{"compound": "monoclinic InGaZnO4", "space_group": "P2/m, monoclinic", "system": "N_O-W_In associate, with its cations ordered, in its lowest form at each charge", "method": "HSE", "remark": "the supercell may bias an open shell's anisotropy; not checked against measurements", "thermodynamic transition level ε(+2/+1) relative to the valence band maximum at a hydrostatic volumetric strain of -1.5% [eV]": 2.430, "thermodynamic transition level ε(+2/+1) relative to the valence band maximum at a hydrostatic volumetric strain of +1.5% [eV]": 2.568, "CTL (+2/+1) referenced to the valence band edge, -2% in-plane biaxial strain on (001) [eV]": 2.681, "CTL (+2/+1) referenced to the valence band edge, +2% in-plane biaxial strain on (001) [eV]": 2.313, "(+2/+1) charge transition level above the VBM at -1% strain under uniaxial stress along [100] [eV]": 2.498, "(+2/+1) charge transition level above the VBM at +1% strain under uniaxial stress along [100] [eV]": 2.498}
{"compound": "HfO2", "space_group": "Pca21", "system": "Si on Hf's site next to interstitial O, in its lowest form at each charge", "method": "HSE", "remark": "the supercell may bias an open shell's anisotropy; not checked against measurements", "thermodynamic transition level ε(+1/0) relative to the valence band maximum at a hydrostatic volumetric strain of -1.5% [eV]": 1.198, "thermodynamic transition level ε(+1/0) relative to the valence band maximum at a hydrostatic volumetric strain of +1.5% [eV]": 1.227, "CTL (+1/0) referenced to the valence band edge, -2% in-plane biaxial strain on (001) [eV]": 1.215, "CTL (+1/0) referenced to the valence band edge, +2% in-plane biaxial strain on (001) [eV]": 1.228, "(+1/0) charge transition level above the VBM at -1% strain under uniaxial stress along [100] [eV]": 1.155, "(+1/0) charge transition level above the VBM at +1% strain under uniaxial stress along [100] [eV]": 1.266}
{"compound": "4H-SiC", "space_group": "P63mc, hexagonal", "system": "point defect W_Si, in its lowest form at each charge", "method": "HSE", "remark": "not checked against measurements", "thermodynamic transition level ε(+2/+1) relative to the valence band maximum at a hydrostatic volumetric strain of -1.5% [eV]": 1.038, "thermodynamic transition level ε(+2/+1) relative to the valence band maximum at a hydrostatic volumetric strain of +1.5% [eV]": 0.997, "CTL (+2/+1) referenced to the valence band edge, -2% in-plane biaxial strain on (001) [eV]": 0.984, "CTL (+2/+1) referenced to the valence band edge, +2% in-plane biaxial strain on (001) [eV]": 0.889, "ε(+2/+1) − E_VBM for the lowest-energy orientation under [100] uniaxial stress at -1% strain [eV]": 0.940, "ε(+2/+1) − E_VBM for the lowest-energy orientation under [100] uniaxial stress at +1% strain [eV]": 0.960}
{"compound": "diamond cubic Si", "system": "Sn_Si-N_i associate, in its lowest form at each charge", "method": "HSE", "thermodynamic transition level ε(0/-1) relative to the valence band maximum at a hydrostatic volumetric strain of -1.5% [eV]": 1.013, "thermodynamic transition level ε(0/-1) relative to the valence band maximum at a hydrostatic volumetric strain of +1.5% [eV]": 1.066, "charge transition level ε(0/-1) relative to the VBM at -2% biaxial strain in the (001) plane, most favorable defect orientation [eV]": 0.875, "ε(0/-1) − E_VBM for the lowest-energy orientation under [110] uniaxial stress at -1% strain [eV]": 0.957, "ε(0/-1) − E_VBM for the lowest-energy orientation under [110] uniaxial stress at +1% strain [eV]": 0.987}
{"compound": "β-Si3N4", "system": "point defect Ag_Si, in its lowest form at each charge", "method": "HSE", "remark": "the supercell may bias an open shell's anisotropy; not checked against measurements", "thermodynamic transition level ε(-2/-3) relative to the valence band maximum at a hydrostatic volumetric strain of -1.5% [eV]": 3.234, "thermodynamic transition level ε(-2/-3) relative to the valence band maximum at a hydrostatic volumetric strain of +1.5% [eV]": 3.145, "CTL (-2/-3) referenced to the valence band edge, +2% in-plane biaxial strain on (001) [eV]": 3.057, "ε(-2/-3) − E_VBM for the lowest-energy orientation under [100] uniaxial stress at -1% strain [eV]": 3.193, "ε(-2/-3) − E_VBM for the lowest-energy orientation under [100] uniaxial stress at +1% strain [eV]": 3.191}
{"compound": "zinc-blende SiGe", "space_group": "F-43m", "system": "interstitial Zn, an ordered alloy, in its lowest form at each charge", "method": "HSE", "remark": "not checked against measurements", "thermodynamic transition level ε(+1/0) relative to the valence band maximum at a hydrostatic volumetric strain of -1.5% [eV]": 0.535, "thermodynamic transition level ε(+1/0) relative to the valence band maximum at a hydrostatic volumetric strain of +1.5% [eV]": 0.533, "CTL (+1/0) referenced to the valence band edge, -2% in-plane biaxial strain on (001) [eV]": 0.421, "CTL (+1/0) referenced to the valence band edge, +2% in-plane biaxial strain on (001) [eV]": 0.343, "(+1/0) charge transition level above the VBM at -1% strain under uniaxial stress along [110] [eV]": 0.461, "(+1/0) charge transition level above the VBM at +1% strain under uniaxial stress along [110] [eV]": 0.490}
{"compound": "wurtzite AlN", "space_group": "P63mc, hexagonal", "system": "Y_Al-V_Al associate, in its lowest form at each charge", "method": "HSE", "remark": "its two charges lie on unlike sites or axes; not checked against measurements", "thermodynamic transition level ε(-2/-3) relative to the valence band maximum at a hydrostatic volumetric strain of -1.5% [eV]": 2.942, "thermodynamic transition level ε(-2/-3) relative to the valence band maximum at a hydrostatic volumetric strain of +1.5% [eV]": 2.806, "CTL (-2/-3) referenced to the valence band edge, -2% in-plane biaxial strain on (001) [eV]": 3.490, "CTL (-2/-3) referenced to the valence band edge, +2% in-plane biaxial strain on (001) [eV]": 2.372, "ε(-2/-3) − E_VBM for the lowest-energy orientation under [100] uniaxial stress at -1% strain [eV]": 2.970, "ε(-2/-3) − E_VBM for the lowest-energy orientation under [100] uniaxial stress at +1% strain [eV]": 2.759}
{"compound": "beta-Ga2O3", "space_group": "C2/m", "system": "Ge on Ga's site next to a vacancy of Ga, in its lowest form at each charge", "method": "HSE", "remark": "the supercell may bias an open shell's anisotropy; its two charges lie on unlike sites or axes; not checked against measurements", "thermodynamic transition level ε(0/-2) relative to the valence band maximum at a hydrostatic volumetric strain of -1.5% [eV]": 1.632, "thermodynamic transition level ε(0/-2) relative to the valence band maximum at a hydrostatic volumetric strain of +1.5% [eV]": 1.526, "CTL (0/-2) referenced to the valence band edge, -2% in-plane biaxial strain on (001) [eV]": 1.677, "CTL (0/-2) referenced to the valence band edge, +2% in-plane biaxial strain on (001) [eV]": 1.313, "(0/-2) charge transition level above the VBM at -1% strain under uniaxial stress along [100] [eV]": 1.623, "(0/-2) charge transition level above the VBM at +1% strain under uniaxial stress along [100] [eV]": 1.526}
{"compound": "cubic C", "space_group": "Fd-3m, cubic", "system": "C_i-C_i associate, in its lowest form at each charge", "method": "HSE", "thermodynamic transition level ε(+1/0) relative to the valence band maximum at a hydrostatic volumetric strain of -1.5% [eV]": 0.172, "thermodynamic transition level ε(+1/0) relative to the valence band maximum at a hydrostatic volumetric strain of +1.5% [eV]": 0.145, "ε(+1/0) − E_VBM for the lowest-energy orientation under [110] uniaxial stress at -1% strain [eV]": 0.131, "ε(+1/0) − E_VBM for the lowest-energy orientation under [110] uniaxial stress at +1% strain [eV]": 0.314}
{"compound": "alpha-Al2O3", "space_group": "R-3c", "system": "Nb on Al's site, in its lowest form at each charge", "method": "HSE", "remark": "the supercell may bias an open shell's anisotropy; not checked against measurements", "thermodynamic transition level ε(+1/0) relative to the valence band maximum at a hydrostatic volumetric strain of -1.5% [eV]": 4.770, "thermodynamic transition level ε(+1/0) relative to the valence band maximum at a hydrostatic volumetric strain of +1.5% [eV]": 4.709, "CTL (+1/0) referenced to the valence band edge, -2% in-plane biaxial strain on (001) [eV]": 4.753, "CTL (+1/0) referenced to the valence band edge, +2% in-plane biaxial strain on (001) [eV]": 4.504, "ε(+1/0) − E_VBM for the lowest-energy orientation under [100] uniaxial stress at -1% strain [eV]": 4.758, "ε(+1/0) − E_VBM for the lowest-energy orientation under [100] uniaxial stress at +1% strain [eV]": 4.712}
{"compound": "cubic Y2O3", "space_group": "Ia-3", "system": "Zr on Y's site, in its lowest form at each charge", "method": "HSE", "remark": "the supercell may bias an open shell's anisotropy; its two charges lie on unlike sites or axes; not checked against measurements", "thermodynamic transition level ε(0/-1) relative to the valence band maximum at a hydrostatic volumetric strain of -1.5% [eV]": 5.418, "thermodynamic transition level ε(0/-1) relative to the valence band maximum at a hydrostatic volumetric strain of +1.5% [eV]": 5.278, "charge transition level ε(0/-1) relative to the VBM at -2% biaxial strain in the (001) plane, most favorable defect orientation [eV]": 5.408, "charge transition level ε(0/-1) relative to the VBM at +2% biaxial strain in the (001) plane, most favorable defect orientation [eV]": 5.169, "ε(0/-1) − E_VBM for the lowest-energy orientation under [110] uniaxial stress at -1% strain [eV]": 5.340, "ε(0/-1) − E_VBM for the lowest-energy orientation under [110] uniaxial stress at +1% strain [eV]": 5.299}
{"compound": "monoclinic ZrO2", "space_group": "P21/c, monoclinic", "system": "Si_Zr-O_i associate, in its lowest form at each charge", "method": "HSE", "remark": "not checked against measurements", "thermodynamic transition level ε(0/-2) relative to the valence band maximum at a hydrostatic volumetric strain of -1.5% [eV]": 2.405, "thermodynamic transition level ε(0/-2) relative to the valence band maximum at a hydrostatic volumetric strain of +1.5% [eV]": 2.452, "CTL (0/-2) referenced to the valence band edge, +2% in-plane biaxial strain on (001) [eV]": 2.406, "(0/-2) charge transition level above the VBM at -1% strain under uniaxial stress along [100] [eV]": 2.427, "(0/-2) charge transition level above the VBM at +1% strain under uniaxial stress along [100] [eV]": 2.422}
{"compound": "wurtzite GaN", "system": "point defect F_i, in its lowest form at each charge", "method": "HSE", "remark": "not checked against measurements", "thermodynamic transition level ε(+1/-1) relative to the valence band maximum at a hydrostatic volumetric strain of -1.5% [eV]": 0.699, "thermodynamic transition level ε(+1/-1) relative to the valence band maximum at a hydrostatic volumetric strain of +1.5% [eV]": 0.757, "CTL (+1/-1) referenced to the valence band edge, -2% in-plane biaxial strain on (001) [eV]": 0.755, "ε(+1/-1) − E_VBM for the lowest-energy orientation under [100] uniaxial stress at -1% strain [eV]": 0.701, "ε(+1/-1) − E_VBM for the lowest-energy orientation under [100] uniaxial stress at +1% strain [eV]": 0.695}
{"compound": "alpha-quartz SiO2", "space_group": "P3221", "system": "vacancy of O, in its lowest form at each charge", "method": "HSE", "remark": "not checked against measurements", "thermodynamic transition level ε(+2/0) relative to the valence band maximum at a hydrostatic volumetric strain of -1.5% [eV]": 2.490, "thermodynamic transition level ε(+2/0) relative to the valence band maximum at a hydrostatic volumetric strain of +1.5% [eV]": 2.514, "CTL (+2/0) referenced to the valence band edge, -2% in-plane biaxial strain on (001) [eV]": 2.493, "CTL (+2/0) referenced to the valence band edge, +2% in-plane biaxial strain on (001) [eV]": 2.519, "ε(+2/0) − E_VBM for the lowest-energy orientation under [100] uniaxial stress at -1% strain [eV]": 2.494, "ε(+2/0) − E_VBM for the lowest-energy orientation under [100] uniaxial stress at +1% strain [eV]": 2.497}
{"compound": "zinc-blende GaP", "space_group": "F-43m", "system": "W on Ga's site, in its lowest form at each charge", "method": "HSE", "remark": "not checked against measurements", "thermodynamic transition level ε(0/-1) relative to the valence band maximum at a hydrostatic volumetric strain of -1.5% [eV]": 1.532, "thermodynamic transition level ε(0/-1) relative to the valence band maximum at a hydrostatic volumetric strain of +1.5% [eV]": 1.549, "charge transition level ε(0/-1) relative to the VBM at -2% biaxial strain in the (001) plane, most favorable defect orientation [eV]": 1.484, "charge transition level ε(0/-1) relative to the VBM at +2% biaxial strain in the (001) plane, most favorable defect orientation [eV]": 1.446, "ε(0/-1) − E_VBM for the lowest-energy orientation under [110] uniaxial stress at -1% strain [eV]": 1.487, "ε(0/-1) − E_VBM for the lowest-energy orientation under [110] uniaxial stress at +1% strain [eV]": 1.516}
{"compound": "cubic MgO", "space_group": "Fm-3m, cubic", "system": "F_O-V_Mg associate, in its lowest form at each charge", "method": "HSE", "remark": "the supercell may bias an open shell's anisotropy; not checked against measurements", "thermodynamic transition level ε(+1/0) relative to the valence band maximum at a hydrostatic volumetric strain of -1.5% [eV]": 0.288, "thermodynamic transition level ε(+1/0) relative to the valence band maximum at a hydrostatic volumetric strain of +1.5% [eV]": 0.308, "charge transition level ε(+1/0) relative to the VBM at -2% biaxial strain in the (001) plane, most favorable defect orientation [eV]": 0.202, "charge transition level ε(+1/0) relative to the VBM at +2% biaxial strain in the (001) plane, most favorable defect orientation [eV]": 0.248, "ε(+1/0) − E_VBM for the lowest-energy orientation under [110] uniaxial stress at -1% strain [eV]": 0.258, "ε(+1/0) − E_VBM for the lowest-energy orientation under [110] uniaxial stress at +1% strain [eV]": 0.253}
{"compound": "cubic In2O3", "system": "point defect F_i, in its lowest form at each charge", "method": "HSE", "remark": "the supercell may bias an open shell's anisotropy; not checked against measurements", "thermodynamic transition level ε(0/-1) relative to the valence band maximum at a hydrostatic volumetric strain of -1.5% [eV]": 0.961, "thermodynamic transition level ε(0/-1) relative to the valence band maximum at a hydrostatic volumetric strain of +1.5% [eV]": 1.009, "charge transition level ε(0/-1) relative to the VBM at -2% biaxial strain in the (001) plane, most favorable defect orientation [eV]": 1.003, "charge transition level ε(0/-1) relative to the VBM at +2% biaxial strain in the (001) plane, most favorable defect orientation [eV]": 1.061, "ε(0/-1) − E_VBM for the lowest-energy orientation under [110] uniaxial stress at -1% strain [eV]": 0.986, "ε(0/-1) − E_VBM for the lowest-energy orientation under [110] uniaxial stress at +1% strain [eV]": 1.015}